With optB88-vdW, we obtain for Cs2PbCl2IBr (Fmm2) a mixing energy relative to Cs2PbCl2Br2 and Cs2PbCl2I2 in the I4/mmm structure of 3.769 meV per atom.